With RPBE//rev-vdW-DF2, we obtain for the reaction Ru(chd)* → Ru* + chd* on Ru(0001) precovered with 1.9 C6H6 per nm² (1.59 nm² cell, chd: 1,3-cyclohexadiene) (remark: this method puts whole depositions too far uphill) a ΔE_rxn (species adsorbed separately) of 1.44 eV.

With optB88-vdW//r2SCAN+rVV10, we obtain for the reaction HfCl4 → HfCl3* + Cl* at a full inhibitor layer of aniline (bound by aniline → C6H6N* + ½ H2; 2.6 per nm²) on clean (110) facet of Mo (supercell area of 1.54 nm²) (remark: not checked against measurements; the inhibitors move aside, over an unknown barrier) a reaction energy with the products still adsorbed, referenced to the separated reactants of -0.63 eV.